Simulation summary

* wurtzite gallium nitride, Li-for-Ga substitution adjacent to an interstitial H atom, charge 0, spin 1/2, about Cs symmetry, nucleus: Ga with 4 N at 1.94 to 1.95 Å, 4.76 Å from the atom with the most spin, mean of 2 alike: hybrid DFT (HSE06) (remark: the isotropic part lacks core polarization) principal value of A(⁶⁹Ga) closest to zero -0.67 MHz, intermediate-magnitude principal value of the ⁶⁹Ga hyperfine tensor -7.08 MHz, largest-magnitude principal value of the ⁶⁹Ga hyperfine tensor -7.25 MHz
* beta-gallium oxide in C2/m, #12, Mo-for-Ga substitution, charge +1, spin 1, on the Ga site with 6 O at a mean 2.00 Å, about C1 symmetry, nucleus: Ga with 4 O at 1.82 to 1.87 Å, 3.36 Å from the atom with the most spin: hybrid DFT (HSE06) (remark: the isotropic part lacks core polarization) principal value of A(⁶⁹Ga) closest to zero 32.9 MHz, intermediate-magnitude principal value of the ⁶⁹Ga hyperfine tensor 33.2 MHz, largest-magnitude principal value of the ⁶⁹Ga hyperfine tensor 38.2 MHz
* rutile tin dioxide, Ga-for-Sn substitution adjacent to an interstitial H atom, charge +1, spin 1/2, about C1 symmetry, nucleus: Ga with 6 O at 1.88 to 2.25 Å, part of the defect, 2.25 Å from the atom with the most spin: hybrid DFT (HSE06) (remark: the isotropic part lacks core polarization) principal value of A(⁶⁹Ga) closest to zero -17.8 MHz, intermediate-magnitude principal value of the ⁶⁹Ga hyperfine tensor -18.5 MHz, largest-magnitude principal value of the ⁶⁹Ga hyperfine tensor -19.2 MHz
* zinc-blende GaP in F-43m, Cu on Ga's site, charge -1, spin 1/2, about C1 symmetry, nucleus: Ga with 4 P at 2.36 to 2.38 Å, 3.75 Å from the atom with the most spin, mean of 2 alike: hybrid DFT (HSE06) (remark: the isotropic part lacks core polarization) principal value of A(⁶⁹Ga) closest to zero 18.2 MHz, intermediate-magnitude principal value of the ⁶⁹Ga hyperfine tensor 19.2 MHz, largest-magnitude principal value of the ⁶⁹Ga hyperfine tensor 37.5 MHz
* zinc-blende gallium arsenide in F-43m, #216, Pd-for-Ga substitution, charge 0, spin 3/2, about Td symmetry, nucleus: Ga with 4 As at 2.45 Å, 8.01 Å from the atom with the most spin, mean of 12 alike: hybrid DFT (HSE06) (remark: the ground state is unsure; the isotropic part lacks core polarization) principal value of A(⁶⁹Ga) closest to zero 3.91 MHz, intermediate-magnitude principal value of the ⁶⁹Ga hyperfine tensor 3.94 MHz, largest-magnitude principal value of the ⁶⁹Ga hyperfine tensor 5.87 MHz
* magnesium oxide in Fm-3m, #225, Ga-for-Mg substitution adjacent to an O-site vacancy, charge 0, spin 1/2, about C4v symmetry, nucleus: Ga with 5 O at 2.23 to 2.34 Å, part of the defect and with the most spin: hybrid DFT (HSE06) (remark: the isotropic part lacks core polarization) principal value of A(⁶⁹Ga) closest to zero 5487 MHz, intermediate-magnitude principal value of the ⁶⁹Ga hyperfine tensor 5507 MHz, largest-magnitude principal value of the ⁶⁹Ga hyperfine tensor 5507 MHz
* IGZO in P2/m, #10, Tc-for-Ga substitution, Ga and Zn ordered in rows, charge +1, spin 3/2, about Cs symmetry, nucleus: Ga with 5 O at 1.86 to 2.21 Å, 3.41 Å from the atom with the most spin, mean of 2 alike: hybrid DFT (HSE06) (remark: the isotropic part lacks core polarization) principal value of A(⁶⁹Ga) closest to zero 39.0 MHz, intermediate-magnitude principal value of the ⁶⁹Ga hyperfine tensor 39.4 MHz, largest-magnitude principal value of the ⁶⁹Ga hyperfine tensor 44.6 MHz